Formula, Space group, Case, Method, Remark, Result
MgAgF4, P21/c, "neutral Ag vacancy, 24-atom cell", GGA-PBEsol, "doubtful: the average over energy may be far from the value at the Fermi level itself, and can even change the other way", density of states within about 0.4 eV of the Fermi level 0.328 states/eV per atom
Zr6PdSn2, P31m, "neutral Sn self-interstitial, 27-atom simulation cell", HSE, -, density of states within about 0.4 eV of the Fermi level 0.588 states/eV per atom
ordered Si0.5Ge0.2Sn0.3, Imm2, "neutral vacant Ge site (next to 4 Si), 30-site supercell, all Δμ = 0 relative to the elemental phases", r²SCAN+rVV10, -, formation energy 3.70 eV
Hf3Zn2, P4/mmm, -, r²SCAN, -, lattice constant a 3.252 Å; lattice constant c 17.63 Å; density 11.87 g/cm³; mean distance to the nearest neighbour 2.873 Å; shortest distance between two atoms 2.835 Å
HfZr2S4Se2, P3m1, "Lu substituting for Hf, 1 in 4", HSE06+D3(BJ), doubtful, net spin moment of the cell 0.000 μB; largest spin moment on one atom 0.000 μB
Pt2B, P63/mmc, "(10-11) surface, film thickness 9.8 Å", optPBE-vdW, doubtful: it includes the strain energy of another functional's geometry, surface energy 1.18 J/m2
Ti5Pt4Pd, P4/mmm, "neutral Ti vacancy (site 2 of 3), 40-atom cell, from the pure elements", GGA-PBEsol, -, formation energy 2.47 eV
CdZn4SeTe4, Cm, "neutral vacant Zn site (site 1 of 4), 30-site supercell, all Δμ = 0 relative to the elemental phases", LDA, doubtful: it includes the strain energy of another functional's geometry, formation energy 2.50 eV
Pd2AgSn8, C2/m, "(100) surface, film thickness 8.2 Å", r²SCAN, -, work function 4.33 eV
Pb3SnTe4, Cmmm, "neutral vacant Pb site (site 2 of 2), 32-site supercell, all Δμ = 0 relative to the elemental phases", HSE, doubtful: it includes the strain energy of another functional's geometry, formation energy 1.81 eV
Fe5Al6, Immm, "(001) surface, 17.7 Å film", optB86b-vdW, -, density of states within about 0.2 eV of the Fermi level 0.770 states/eV per atom; spin polarisation near the Fermi level -38.19 %; largest spin moment on one atom 1.941 μB
L12 AgCu3, Pm-3m, "(111) surface, film thickness 8.6 Å", r²SCAN+rVV10, -, density of states within about 0.2 eV of the Fermi level 0.253 states/eV per atom
AgTl2CrCl6, C2/m, "(010) surface, film thickness 10.3 Å", HSE, -, electron affinity 4.47 eV
PdIn2, Fm-3m, "(111) surface, film thickness 18.3 Å", TM, doubtful, density of states within about 0.2 eV of the Fermi level 0.424 states/eV per atom
Ca5Au2, C2/c, -, r²SCAN, -, density of states within about 0.4 eV of the Fermi level 0.776 states/eV per atom
Pd5Ag7Sn3Sb, Pm, "Pb replacing Ag (site 6 of 7), sublattice concentration 1/14", r²SCAN+SOC, doubtful: it includes the strain energy of another functional's geometry, substitution energy 0.83 eV
Hf2Ni2Ga, P4/mbm, -, SevenNet-0 (machine-learned potential), -, bulk modulus 155 GPa
UMoB4, Cmmm, -, GGA-PBEsol, -, volume 10.2 Å³/atom
In3Ga3AlSb7, Cm, "Sn replacing In (site 2 of 3), sublattice concentration 1/9", GGA-PBEsol, "doubtful: the k-mesh, or the interpolation on it, may be too coarse", substitution energy 0.42 eV
LaAg3Al, I4mm, "(100) surface, film thickness 8.6 Å", GGA-PBEsol, doubtful, density of states within about 0.2 eV of the Fermi level 0.576 states/eV per atom
MgNi5, Cmmm, -, PBEsol+DMFT, -, computed band gap 0.00 eV
Ta7Ni6, R-3m, "(10-11) surface, 4.2 Å film", HSE, -, computed band gap 0.00 eV
FeNiZn2, P4mm, "Mn replacing Fe, sublattice concentration 1/8", HSE, -, density of states within about 0.4 eV of the Fermi level 0.271 states/eV per atom; spin polarisation near the Fermi level -24.00 %; net spin moment of the cell 28.73 μB; largest spin moment on one atom 3.949 μB
CsCuF3, P4/mbm, "(100) surface, 6.4 Å film", GGA-PBEsol, -, density of states within about 0.2 eV of the Fermi level 0.197 states/eV per atom; spin polarisation near the Fermi level 5.92 %; largest spin moment on one atom 0.158 μB
ordered ZnS0.125Se0.875, R3m, "neutral vacant Se site (site 5 of 7), 48-site supercell, all Δμ = 0 relative to the elemental phases", vdW-DF-cx, doubtful: it includes the strain energy of another functional's geometry, formation energy 3.40 eV
Hf2Zr2VS10, C2/m, "neutral S interstitial, 30-atom cell", PBEsol+DMFT, -, largest lasting moment of a d shell in the paramagnet 1.635 μB; largest instantaneous moment of a d shell 2.184 μB
AuCu5Ga2, I4/mmm, "Fe substituting for Cu (next to 8 Cu and 4 Ga), 1 in 20", GGA-PBEsol, -, density of states within about 0.4 eV of the Fermi level 0.361 states/eV per atom; spin polarisation near the Fermi level -15.11 %; net spin moment of the cell 2.431 μB; largest spin moment on one atom 2.393 μB
NbMoN2, Pmma, "neutral Mo vacancy, 32-atom cell", OFR2, -, density of states within about 0.4 eV of the Fermi level 0.382 states/eV per atom
Pb2CdSe2Te, Immm, "neutral Se antisite on the Cd site, 30-site supercell, all Δμ = 0 relative to the elemental phases", GGA-PBEsol, -, formation energy 1.59 eV
Lu2Cu2In, P4/mbm, "(100) surface, film thickness 3.6 Å", GGA-PBEsol, -, work function 3.30 eV
Ca2Rh6B, Fm-3m, "neutral Rh vacancy, 36-atom cell, from the pure elements", LDA, doubtful: it includes the strain energy of another functional's geometry, formation energy 1.43 eV
MoIr4Cu3Al4, C2, -, GGA-PBEsol, -, volume 13.6 Å³/atom